Relaxed structures from a DFT study of Mn substituting for Si at the coincidence interface of Si-terminated CoSi2(111) with N-terminated wurtzite AlN(000-1)

They can include metastable forms and reference structures, such as a clean host or a free molecule. Learned potentials proposed many of the starting structures, and made any amorphous part.

A periodic cell (Al52Co36MnN52Si71, net moment 4.5 μB), relaxed in r2SCAN with the first 53 atoms held:
212
Lattice="11.2757 0 0 -5.6379 9.765 0 -1.1469 0.1713 22.6088" pbc="T T T"
Co 1.336 0.037 0.411
Co 5.09 0.062 0.425
Co 3.143 3.246 0.444
Co -0.554 3.274 0.433
Co -2.417 6.636 0.377
Co 5.113 6.554 0.401
Co 3.284 9.759 0.373
Co 6.971 3.286 0.582
Si -0.534 5.492 1.172
Si 3.195 5.456 1.185
Si 1.358 8.713 1.197
Si 5.07 2.213 1.343
Si 8.859 2.172 1.307
Si 6.989 5.485 1.274
Si 5.119 8.709 1.316
Si -2.42 8.757 1.317
Si 1.305 2.182 1.351
N 0.176 6.709 19.482
N 4.488 2.232 19.63
N 7.559 2.936 19.614
N -0.649 3.712 19.625
N 2.351 4.533 19.625
N 5.415 5.24 19.62
N -2.798 5.924 19.609
N 3.19 7.514 19.621
N -2.012 8.928 19.637
N 0.988 9.7 19.614
N 9.715 0.719 19.677
N 1.488 1.466 19.693
N -5.023 8.213 19.681
Al 6.229 1.706 20.177
Al 4.09 4 20.186
Al 7.144 4.7 20.184
Al -1.04 5.482 20.207
Al 1.856 6.281 20.202
Al -0.272 8.388 20.196
Al 3.259 0.918 20.273
Al -1.973 2.517 20.271
Al 1.117 3.248 20.291
Al 4.889 6.96 20.266
Al -3.301 7.631 20.295
Al 2.716 9.279 20.291
Al 0.179 0.21 20.4
Si 0.177 4.501 22.486
Si -5.459 7.832 22.547
Si 2.111 7.807 22.468
Si -1.71 7.852 22.473
Si -1.66 1.294 22.553
Si 2.057 1.276 22.568
Si 5.848 1.311 22.583
Si 3.943 4.515 22.59
Si -3.594 4.557 22.588
Co 0.189 6.721 22.59
Si -2.418 6.541 2.747
Si 1.345 6.529 2.715
Si -0.533 3.231 2.779
Si 3.197 3.223 2.806
Si 6.967 3.231 2.849
Si 5.084 6.523 2.756
Si -4.299 9.761 2.789
Si -0.552 9.781 2.776
Si 3.227 9.759 2.75
Co -0.502 5.436 3.441
Co 3.179 5.421 3.469
Co 6.964 5.441 3.503
Co 1.334 8.678 3.474
Co 1.326 2.127 3.627
Co 5.073 2.141 3.634
Co 8.873 2.128 3.573
Co -2.419 8.692 3.586
Co 5.087 8.687 3.585
Si -2.408 4.352 4.169
Si 1.335 4.312 4.338
Si 5.071 4.352 4.286
Si -4.308 7.596 4.314
Si -0.532 7.589 4.3
Si 3.198 7.581 4.316
Si -0.551 1.048 4.43
Si 6.983 1.053 4.372
Si 3.203 1.051 4.463
Si -0.5 5.401 5.741
Si 6.95 5.426 5.749
Si 8.883 2.064 5.841
Si 3.15 5.385 5.791
Si 1.346 8.65 5.795
Si 1.323 2.051 5.882
Si 5.071 2.098 5.9
Si -2.414 8.65 5.876
Si 5.057 8.68 5.882
Co -2.426 4.323 6.399
Co 5.073 4.354 6.599
Co -0.481 7.526 6.617
Co 3.152 7.541 6.606
Co -4.309 7.566 6.622
Co 1.329 4.231 6.657
Co 7.045 1.032 6.773
Co -0.566 1.014 6.916
Co 3.182 0.986 6.901
Si -0.604 3.285 7.138
Si 7.008 3.265 7.083
Si -2.416 6.44 7.136
Si 5.048 6.507 7.148
Si 3.235 3.238 7.309
Si -0.504 9.685 7.286
Si 1.317 6.344 7.494
Si -4.351 9.513 7.642
Si 3.191 9.555 7.571
Mn 1.369 1.919 8.524
Si -2.403 4.173 8.708
Si 5.261 3.738 8.79
Si 3.165 7.171 8.874
Si -4.517 7.331 8.928
Si -0.632 7.316 8.892
Si 6.929 0.524 9.008
Si 10.415 0.722 9.229
Co 7.195 2.75 9.246
Co -0.513 3.143 9.333
Co 5.035 5.883 9.277
Co 3.541 2.471 9.417
Co -2.555 6.272 9.355
Co -0.97 9.588 9.458
Co 2.874 9.052 10.142
Co -4.772 9.418 10.057
Si 7.013 4.914 10.187
Co 1.403 6.344 10.167
Si -0.73 5.276 10.318
Si 5.516 1.81 10.369
Si 9.021 2.258 10.369
Si 1.39 3.631 10.376
Si 3.611 4.508 10.414
Si 2.863 0.746 10.513
Si 4.906 7.781 10.479
Si -2.868 8.149 10.454
Si 0.61 8.463 10.547
N 7.075 4.835 12.048
N 6.056 1.803 12.14
N 9.202 2.467 12.148
N -1.061 5.452 12.132
N 0.235 0.288 12.197
N 1.113 3.299 12.176
N 4.01 4.182 12.19
N 4.97 7.2 12.202
N -3.121 7.82 12.234
N -0.099 8.54 12.236
N 2.772 9.323 12.235
N 3.152 1.009 12.296
N 1.912 6.316 12.27
Al 9.768 0.704 12.718
Al 7.447 3.042 12.652
Al -0.684 3.694 12.702
Al 5.36 5.402 12.692
Al -2.807 6.012 12.652
Al 6.74 0.104 12.815
Al 1.432 1.528 12.806
Al 4.376 2.373 12.78
Al 0.221 6.749 12.783
Al 3.17 7.591 12.764
Al -4.92 8.375 12.769
Al -1.856 9.073 12.827
Al 2.301 4.62 12.852
N 9.742 0.763 14.644
N 7.522 3.023 14.577
N -0.689 3.732 14.604
N 5.385 5.303 14.609
N -2.848 6.002 14.577
N 1.473 1.532 14.699
N 4.48 2.309 14.667
N 2.333 4.527 14.717
N 0.159 6.768 14.678
N 3.226 7.543 14.678
N -4.977 8.282 14.67
N -1.95 9.042 14.693
N 1.05 9.822 14.69
Al 6.225 1.797 15.247
Al -2.005 2.498 15.208
Al 7.116 4.776 15.2
Al -1.131 5.485 15.201
Al 1.921 6.295 15.238
Al 4.968 7.052 15.24
Al -3.259 7.756 15.235
Al 2.8 9.297 15.245
Al 0.188 0.261 15.266
Al 3.203 1.025 15.271
Al 1.037 3.262 15.277
Al 4.081 4.059 15.261
Al -0.233 8.533 15.256
N 6.235 1.756 17.144
N -1.99 2.489 17.121
N 7.124 4.743 17.111
N -1.124 5.467 17.088
N 1.928 6.269 17.12
N 4.958 7.017 17.145
N -3.284 7.731 17.137
N -0.26 8.509 17.129
N 2.781 9.277 17.146
N 0.183 0.239 17.172
N 3.206 0.988 17.168
N 1.052 3.245 17.167
N 4.089 4.019 17.156
Al 0.176 6.739 17.631
Al 4.497 2.252 17.733
Al 7.558 2.985 17.715
Al -0.683 3.733 17.726
Al 2.342 4.524 17.724
Al 5.4 5.268 17.722
Al -2.834 5.979 17.711
Al 3.215 7.523 17.72
Al -1.996 8.985 17.732
Al 1.036 9.748 17.717
Al 9.725 0.74 17.764
Al 1.474 1.487 17.78
Al -5.014 8.252 17.766

A periodic cell (Al52Co36MnN52Si71, net moment 3.1 μB), relaxed in r2SCAN with the first 53 atoms held:
212
Lattice="11.2757 0 0 -5.6379 9.765 0 -1.1469 0.1713 22.6088" pbc="T T T"
Co 1.336 0.037 0.411
Co 5.09 0.062 0.425
Co 3.143 3.246 0.444
Co -0.554 3.274 0.433
Co -2.417 6.636 0.377
Co 5.113 6.554 0.401
Co 3.284 9.759 0.373
Co 6.971 3.286 0.582
Si -0.534 5.492 1.172
Si 3.195 5.456 1.185
Si 1.358 8.713 1.197
Si 5.07 2.213 1.343
Si 8.859 2.172 1.307
Si 6.989 5.485 1.274
Si 5.119 8.709 1.316
Si -2.42 8.757 1.317
Si 1.305 2.182 1.351
N 0.176 6.709 19.482
N 4.488 2.232 19.63
N 7.559 2.936 19.614
N -0.649 3.712 19.625
N 2.351 4.533 19.625
N 5.415 5.24 19.62
N -2.798 5.924 19.609
N 3.19 7.514 19.621
N -2.012 8.928 19.637
N 0.988 9.7 19.614
N 9.715 0.719 19.677
N 1.488 1.466 19.693
N -5.023 8.213 19.681
Al 6.229 1.706 20.177
Al 4.09 4 20.186
Al 7.144 4.7 20.184
Al -1.04 5.482 20.207
Al 1.856 6.281 20.202
Al -0.272 8.388 20.196
Al 3.259 0.918 20.273
Al -1.973 2.517 20.271
Al 1.117 3.248 20.291
Al 4.889 6.96 20.266
Al -3.301 7.631 20.295
Al 2.716 9.279 20.291
Al 0.179 0.21 20.4
Si 0.177 4.501 22.486
Si -5.459 7.832 22.547
Si 2.111 7.807 22.468
Si -1.71 7.852 22.473
Si -1.66 1.294 22.553
Si 2.057 1.276 22.568
Si 5.848 1.311 22.583
Si 3.943 4.515 22.59
Si -3.594 4.557 22.588
Co 0.189 6.721 22.59
Si -2.421 6.572 2.744
Si 1.345 6.56 2.711
Si 1.343 0.028 2.795
Si 5.084 0.032 2.788
Si -0.534 3.26 2.775
Si 3.196 3.265 2.801
Si 6.968 3.274 2.849
Si 5.099 6.559 2.753
Si 3.242 9.782 2.755
Co -0.51 5.473 3.425
Co 3.191 5.483 3.456
Co 6.972 5.496 3.529
Co 1.352 8.705 3.489
Co 1.327 2.172 3.635
Co 5.069 2.174 3.606
Co 8.874 2.156 3.566
Co -2.434 8.713 3.615
Co 5.107 8.714 3.593
Si -2.402 4.383 4.173
Si 1.342 4.373 4.303
Si 5.073 4.393 4.254
Si -0.53 7.625 4.302
Si -0.54 1.096 4.436
Si 6.972 1.096 4.353
Si -4.305 7.637 4.411
Si 3.218 7.625 4.357
Si 3.2 1.097 4.461
Si -0.504 5.457 5.717
Si 8.873 2.146 5.828
Si 3.188 5.484 5.77
Si 6.93 5.508 5.795
Si 1.362 8.692 5.811
Si 5.101 8.702 5.845
Si 1.336 2.141 5.932
Si 5.069 2.164 5.869
Si -2.455 8.701 5.919
Co -2.42 4.375 6.407
Co 5.059 4.399 6.53
Co 1.351 4.398 6.617
Co -0.483 7.576 6.608
Co 6.997 1.123 6.735
Co 3.223 7.612 6.705
Co -0.567 1.074 6.875
Co 3.207 1.069 6.856
Co -4.362 7.615 6.864
Si -0.566 3.34 7.137
Si 6.973 3.352 7.087
Si -2.406 6.485 7.138
Si 3.216 3.29 7.265
Si -0.523 9.738 7.28
Si 5.012 6.382 7.522
Si 1.347 6.497 7.485
Si 3.115 9.754 7.474
Si 1.403 0.059 7.727
Mn 5 8.661 8.333
Si -2.463 4.242 8.717
Si 5.13 4.161 8.818
Si 1.459 4.288 8.913
Si -0.719 7.436 8.857
Si 6.876 0.712 8.992
Si 3.088 7.436 8.99
Si -4.567 7.45 9.236
Si -0.73 1.027 9.251
Co 7.029 2.984 9.267
Co -0.551 3.267 9.333
Co -2.612 6.368 9.339
Co 3.38 2.742 9.441
Co -0.929 9.646 9.474
Co 4.884 6.298 9.93
Co 1.569 6.253 10.137
Co 2.843 9.408 10.136
Co -4.691 9.732 10.191
Si 8.872 2.253 10.321
Si 6.969 5.038 10.285
Si -0.766 5.355 10.294
Si 5.417 1.932 10.363
Si 1.206 2.417 10.41
Si 3.507 4.633 10.521
Si -2.81 8.286 10.461
Si 0.672 8.473 10.503
Si 3.02 0.868 10.592
N 6.042 1.811 12.139
N 9.162 2.434 12.11
N 7.084 4.819 12.101
N -1.044 5.427 12.108
N 4.964 6.994 12.107
N 0.227 0.182 12.221
N 1.055 3.061 12.158
N 3.943 4.103 12.232
N 1.898 6.196 12.221
N -3.094 7.815 12.207
N -0.066 8.5 12.202
N 2.781 9.273 12.178
N 3.212 0.976 12.384
Al 3.233 7.487 12.637
Al 9.764 0.661 12.69
Al 7.44 3.025 12.669
Al -0.706 3.627 12.652
Al 5.325 5.323 12.735
Al -2.795 6.005 12.658
Al -5.005 8.213 12.66
Al 2.21 4.472 12.832
Al 0.238 6.716 12.764
Al 1.113 9.845 12.788
Al 1.447 1.361 12.908
Al 4.389 2.34 12.857
Al -1.824 9.027 12.856
N 9.738 0.722 14.623
N 7.525 2.987 14.587
N -0.694 3.692 14.574
N 5.374 5.228 14.647
N -2.843 5.969 14.576
N 3.219 7.492 14.612
N -4.995 8.21 14.623
N 4.485 2.267 14.722
N 2.298 4.458 14.702
N 0.166 6.732 14.656
N -1.943 8.993 14.713
N 1.05 9.789 14.669
N 1.475 1.453 14.763
Al -2.003 2.457 15.199
Al 7.116 4.739 15.207
Al -1.125 5.448 15.189
Al 1.925 6.249 15.209
Al 4.953 6.997 15.21
Al -3.277 7.719 15.221
Al 2.8 9.243 15.211
Al 0.171 0.18 15.259
Al 3.214 0.972 15.304
Al 6.236 1.759 15.26
Al 1.015 3.202 15.285
Al 4.059 4.015 15.279
Al -0.221 8.494 15.256
N -1.987 2.463 17.116
N 7.127 4.72 17.118
N -1.121 5.444 17.081
N 1.929 6.242 17.101
N 4.95 6.991 17.132
N -3.291 7.708 17.132
N -0.254 8.484 17.129
N 2.78 9.247 17.126
N 0.174 0.201 17.17
N 3.21 0.959 17.19
N 6.241 1.73 17.154
N 1.044 3.216 17.172
N 4.076 3.995 17.169
Al 0.181 6.715 17.627
Al 4.498 2.23 17.736
Al 7.562 2.965 17.714
Al -0.687 3.711 17.726
Al 2.334 4.501 17.725
Al 5.395 5.247 17.716
Al -2.833 5.961 17.706
Al 3.213 7.499 17.712
Al -1.996 8.957 17.732
Al 1.041 9.725 17.716
Al 9.722 0.713 17.756
Al 1.468 1.456 17.776
Al -5.022 8.222 17.762

A periodic cell (Al52Co36MnN52Si71, net moment 0.9 μB), relaxed in r2SCAN with the first 53 atoms held:
212
Lattice="11.2757 0 0 -5.6379 9.765 0 -1.1469 0.1713 22.6088" pbc="T T T"
Co 1.336 0.037 0.411
Co 5.09 0.062 0.425
Co 3.143 3.246 0.444
Co -0.554 3.274 0.433
Co -2.417 6.636 0.377
Co 5.113 6.554 0.401
Co 3.284 9.759 0.373
Co 6.971 3.286 0.582
Si -0.534 5.492 1.172
Si 3.195 5.456 1.185
Si 1.358 8.713 1.197
Si 5.07 2.213 1.343
Si 8.859 2.172 1.307
Si 6.989 5.485 1.274
Si 5.119 8.709 1.316
Si -2.42 8.757 1.317
Si 1.305 2.182 1.351
N 0.176 6.709 19.482
N 4.488 2.232 19.63
N 7.559 2.936 19.614
N -0.649 3.712 19.625
N 2.351 4.533 19.625
N 5.415 5.24 19.62
N -2.798 5.924 19.609
N 3.19 7.514 19.621
N -2.012 8.928 19.637
N 0.988 9.7 19.614
N 9.715 0.719 19.677
N 1.488 1.466 19.693
N -5.023 8.213 19.681
Al 6.229 1.706 20.177
Al 4.09 4 20.186
Al 7.144 4.7 20.184
Al -1.04 5.482 20.207
Al 1.856 6.281 20.202
Al -0.272 8.388 20.196
Al 3.259 0.918 20.273
Al -1.973 2.517 20.271
Al 1.117 3.248 20.291
Al 4.889 6.96 20.266
Al -3.301 7.631 20.295
Al 2.716 9.279 20.291
Al 0.179 0.21 20.4
Si 0.177 4.501 22.486
Si -5.459 7.832 22.547
Si 2.111 7.807 22.468
Si -1.71 7.852 22.473
Si -1.66 1.294 22.553
Si 2.057 1.276 22.568
Si 5.848 1.311 22.583
Si 3.943 4.515 22.59
Si -3.594 4.557 22.588
Co 0.189 6.721 22.59
Si 1.347 6.546 2.708
Si -2.426 6.554 2.745
Si 5.09 0.024 2.778
Si -0.538 3.24 2.776
Si 3.193 3.241 2.804
Si 5.096 6.553 2.756
Si -4.308 9.783 2.792
Si 3.242 9.774 2.752
Si 6.962 3.256 2.851
Co -0.506 5.448 3.425
Co 3.193 5.458 3.436
Co 6.958 5.475 3.535
Co 1.356 8.694 3.481
Co 8.868 2.144 3.568
Co 1.318 2.153 3.646
Co 5.066 2.152 3.625
Co -2.432 8.706 3.569
Co 5.098 8.708 3.616
Si -2.405 4.364 4.169
Si 1.341 4.341 4.314
Si 5.071 4.36 4.28
Si -0.532 7.614 4.252
Si 3.22 7.614 4.348
Si 6.978 1.078 4.372
Si -4.306 7.636 4.385
Si -0.555 1.081 4.463
Si 3.186 1.071 4.461
Si -0.496 5.43 5.717
Si 3.188 5.452 5.679
Si 8.851 2.128 5.831
Si 6.913 5.471 5.79
Si -2.423 8.675 5.842
Si 1.372 8.68 5.804
Si 5.054 2.114 5.897
Si 5.086 8.722 5.937
Si 1.323 2.107 5.957
Co -2.438 4.362 6.403
Co -0.503 7.571 6.521
Co 4.999 4.347 6.585
Co 1.384 4.372 6.652
Co 3.193 7.536 6.689
Co 7.023 1.064 6.768
Co -4.283 7.655 6.773
Co 3.162 0.974 6.863
Co -0.622 1.091 6.93
Si 6.948 3.319 7.089
Si -0.563 3.362 7.137
Si -2.38 6.473 7.107
Si 5.135 6.509 7.261
Si -0.529 9.694 7.277
Si 3.202 3.092 7.41
Si 1.229 6.556 7.449
Si 3.162 9.627 7.589
Si -4.367 9.785 7.768
Mn 3.159 5.286 8.191
Si -2.474 4.252 8.712
Si -0.704 7.451 8.82
Si 5.189 4.028 8.924
Si 6.849 0.676 9.023
Si 1.242 4.306 9.027
Si 3.143 7.476 9.001
Si -4.562 7.581 9.041
Si -0.799 0.827 9.213
Co 7.086 2.894 9.251
Co -0.647 3.113 9.309
Co -2.63 6.402 9.309
Co 5.043 6.195 9.443
Co -1.01 9.67 9.457
Co 3.35 3.043 9.78
Co 1.217 6.507 9.848
Si 6.998 5.042 10.223
Co 2.88 9.362 10.194
Si -0.825 5.354 10.264
Co -4.729 9.693 10.258
Si 5.404 1.957 10.401
Si 8.863 2.149 10.366
Si 1.133 2.409 10.46
Si 4.899 8.124 10.541
Si -2.843 8.298 10.46
Si 0.55 8.557 10.534
Si 3.026 0.954 10.618
N 6.063 1.803 12.148
N 9.156 2.436 12.135
N 7.079 4.862 12.053
N -1.058 5.426 12.083
N 1.914 6.237 12.125
N 4.953 7.204 12.134
N 1.036 3.083 12.163
N -3.099 7.841 12.222
N -0.087 8.529 12.238
N 0.235 0.228 12.307
N 4.05 4.02 12.25
N 2.771 9.303 12.255
N 3.216 0.99 12.412
Al 2.333 4.499 12.635
Al 5.288 5.328 12.632
Al -2.797 6.02 12.648
Al 7.427 3.054 12.664
Al -0.708 3.646 12.667
Al 0.258 6.708 12.721
Al 3.138 7.524 12.714
Al 6.739 0.109 12.817
Al 9.752 0.694 12.762
Al -4.911 8.304 12.818
Al 1.473 1.423 12.946
Al 4.422 2.354 12.895
Al -1.826 9.048 12.882
N 7.518 3.013 14.587
N -0.7 3.71 14.58
N 2.304 4.483 14.615
N 5.378 5.293 14.587
N -2.843 5.99 14.569
N 0.167 6.742 14.63
N 3.214 7.507 14.64
N 9.739 0.743 14.671
N -4.978 8.242 14.699
N -1.944 9.003 14.735
N 1.053 9.803 14.694
N 1.485 1.481 14.791
N 4.502 2.261 14.761
Al -2.008 2.488 15.214
Al 4.057 4.044 15.207
Al 7.103 4.769 15.189
Al -1.123 5.466 15.181
Al 1.919 6.235 15.188
Al 4.951 7.015 15.233
Al 2.795 9.26 15.239
Al 0.178 0.224 15.301
Al 3.225 0.988 15.326
Al 6.242 1.775 15.28
Al 1.037 3.25 15.258
Al -3.255 7.726 15.26
Al -0.216 8.497 15.256
N -1.988 2.479 17.126
N 4.079 4.013 17.135
N 7.121 4.734 17.108
N -1.122 5.456 17.076
N 1.927 6.246 17.091
N 4.95 7.003 17.142
N -0.251 8.488 17.131
N 2.781 9.256 17.142
N 0.177 0.218 17.195
N 3.212 0.966 17.207
N 6.249 1.74 17.169
N 1.051 3.236 17.16
N -3.285 7.714 17.154
Al 0.183 6.72 17.626
Al 4.501 2.249 17.725
Al 7.562 2.979 17.717
Al -0.679 3.724 17.721
Al 2.343 4.51 17.716
Al 5.391 5.253 17.712
Al -2.833 5.963 17.709
Al 3.208 7.502 17.712
Al -1.989 8.965 17.739
Al 1.04 9.732 17.719
Al 9.72 0.726 17.764
Al 1.473 1.476 17.778
Al -5.02 8.232 17.77

A periodic cell (Al52Co36MnN52Si71, net moment 3.8 μB), relaxed in r2SCAN with the first 53 atoms held:
212
Lattice="11.2757 0 0 -5.6379 9.765 0 -1.1469 0.1713 22.6088" pbc="T T T"
Co 1.336 0.037 0.411
Co 5.09 0.062 0.425
Co 3.143 3.246 0.444
Co -0.554 3.274 0.433
Co -2.417 6.636 0.377
Co 5.113 6.554 0.401
Co 3.284 9.759 0.373
Co 6.971 3.286 0.582
Si -0.534 5.492 1.172
Si 3.195 5.456 1.185
Si 1.358 8.713 1.197
Si 5.07 2.213 1.343
Si 8.859 2.172 1.307
Si 6.989 5.485 1.274
Si 5.119 8.709 1.316
Si -2.42 8.757 1.317
Si 1.305 2.182 1.351
N 0.176 6.709 19.482
N 4.488 2.232 19.63
N 7.559 2.936 19.614
N -0.649 3.712 19.625
N 2.351 4.533 19.625
N 5.415 5.24 19.62
N -2.798 5.924 19.609
N 3.19 7.514 19.621
N -2.012 8.928 19.637
N 0.988 9.7 19.614
N 9.715 0.719 19.677
N 1.488 1.466 19.693
N -5.023 8.213 19.681
Al 6.229 1.706 20.177
Al 4.09 4 20.186
Al 7.144 4.7 20.184
Al -1.04 5.482 20.207
Al 1.856 6.281 20.202
Al -0.272 8.388 20.196
Al 3.259 0.918 20.273
Al -1.973 2.517 20.271
Al 1.117 3.248 20.291
Al 4.889 6.96 20.266
Al -3.301 7.631 20.295
Al 2.716 9.279 20.291
Al 0.179 0.21 20.4
Si 0.177 4.501 22.486
Si -5.459 7.832 22.547
Si 2.111 7.807 22.468
Si -1.71 7.852 22.473
Si -1.66 1.294 22.553
Si 2.057 1.276 22.568
Si 5.848 1.311 22.583
Si 3.943 4.515 22.59
Si -3.594 4.557 22.588
Co 0.189 6.721 22.59
Si 1.349 6.534 2.711
Si -2.438 6.555 2.744
Si 3.234 9.773 2.749
Si 5.084 0.024 2.776
Si -0.544 3.244 2.771
Si 3.193 3.238 2.801
Si 6.953 3.257 2.848
Si 5.094 6.545 2.753
Si -4.315 9.782 2.788
Co 3.205 5.446 3.45
Co -0.519 5.453 3.415
Co 6.948 5.467 3.538
Co 1.35 8.683 3.469
Co 8.861 2.149 3.561
Co 1.31 2.154 3.635
Co 5.062 2.154 3.627
Co -2.441 8.71 3.566
Co 5.087 8.702 3.611
Si -2.411 4.364 4.168
Si -0.543 7.616 4.244
Si 6.977 1.068 4.344
Si 5.075 4.349 4.321
Si 1.327 4.35 4.288
Si 3.209 7.603 4.338
Si -0.566 1.08 4.436
Si -4.315 7.628 4.369
Si 3.178 1.073 4.46
Si -0.518 5.443 5.705
Si 3.199 5.431 5.701
Si 8.838 2.119 5.825
Si 6.924 5.458 5.79
Si -2.45 8.695 5.837
Si 1.353 8.658 5.785
Si 1.291 2.104 5.924
Si 5.071 2.104 5.894
Si 5.073 8.713 5.921
Co -2.43 4.356 6.405
Co -0.539 7.593 6.512
Co 1.356 4.399 6.607
Co 7.011 1.025 6.722
Co 5.048 4.321 6.652
Co 3.171 7.52 6.682
Co -4.302 7.649 6.744
Co 3.132 0.979 6.909
Co -0.624 1.085 6.89
Si 6.996 3.284 7.104
Si -0.575 3.354 7.138
Si -2.393 6.471 7.103
Si 3.168 3.15 7.179
Si 5.095 6.499 7.214
Si -0.54 9.711 7.269
Si 1.206 6.568 7.406
Si 3.17 9.612 7.568
Si -4.405 9.77 7.745
Mn 3.139 5.176 8.311
Si -2.549 4.223 8.719
Si -0.76 7.479 8.808
Si 1.058 4.384 8.897
Si 6.904 0.725 8.968
Si 3.133 7.429 8.992
Si -4.593 7.569 8.993
Si -0.807 0.874 9.171
Co 3.52 2.436 9.297
Co 6.898 3.018 9.316
Co -0.687 3.134 9.33
Co -2.68 6.384 9.31
Co 5.107 5.99 9.377
Co -1.017 9.711 9.45
Co 1.164 6.499 9.789
Co 2.953 9.38 10.137
Si 8.775 2.183 10.31
Si 6.964 5.045 10.302
Si -0.893 5.379 10.259
Co -4.877 9.593 10.305
Si 1.196 2.429 10.356
Si 4.418 4.119 10.353
Si 5.462 1.819 10.454
Si -2.902 8.217 10.489
Si 0.554 8.561 10.489
Si 2.9 0.798 10.594
Si 4.905 7.831 10.563
N 9.141 2.442 12.098
N 1.095 3.112 12.089
N 7.102 4.869 12.137
N -1.053 5.437 12.088
N 1.936 6.248 12.137
N 6.07 1.769 12.194
N 4.125 4.081 12.161
N 4.955 7.197 12.249
N -0.082 8.525 12.217
N 2.776 9.303 12.231
N 0.226 0.251 12.315
N -3.116 7.831 12.262
N 3.203 0.997 12.372
Al -0.691 3.645 12.609
Al 2.326 4.525 12.638
Al 9.743 0.702 12.736
Al 7.443 3.05 12.689
Al 5.367 5.399 12.736
Al -2.778 6.022 12.688
Al 0.266 6.713 12.707
Al 3.139 7.545 12.744
Al -4.921 8.338 12.839
Al 1.115 9.842 12.828
Al 1.465 1.449 12.916
Al 4.424 2.327 12.889
Al -1.823 9.047 12.864
N -0.679 3.706 14.545
N 7.528 3.012 14.602
N 2.345 4.477 14.586
N 5.381 5.288 14.635
N -2.83 5.993 14.6
N 0.178 6.74 14.623
N 9.738 0.748 14.66
N 4.5 2.281 14.739
N 3.216 7.517 14.661
N -4.971 8.252 14.719
N -1.934 9.014 14.723
N 1.058 9.797 14.7
N 1.492 1.492 14.767
Al -1.992 2.49 15.209
Al 1.048 3.252 15.246
Al 7.122 4.767 15.214
Al -1.107 5.461 15.178
Al 1.928 6.239 15.185
Al 0.18 0.237 15.294
Al 3.223 0.991 15.319
Al 6.249 1.772 15.277
Al 4.068 4.044 15.259
Al 4.955 7.033 15.255
Al -3.246 7.736 15.267
Al -0.212 8.494 15.257
Al 2.801 9.27 15.251
N -1.98 2.483 17.121
N 1.059 3.241 17.147
N 7.127 4.734 17.12
N -1.113 5.452 17.072
N 1.932 6.24 17.085
N -0.248 8.486 17.129
N 2.785 9.26 17.148
N 0.181 0.227 17.189
N 3.216 0.97 17.198
N 6.247 1.741 17.163
N 4.082 4.011 17.154
N 4.954 7.006 17.153
N -3.278 7.718 17.157
Al 0.187 6.718 17.628
Al 4.504 2.244 17.737
Al 7.567 2.978 17.72
Al -0.674 3.724 17.724
Al 2.342 4.512 17.728
Al 5.398 5.258 17.724
Al -2.824 5.966 17.712
Al 3.21 7.505 17.717
Al -1.985 8.967 17.743
Al 1.042 9.732 17.723
Al 9.725 0.73 17.768
Al 1.477 1.48 17.78
Al -5.014 8.24 17.773
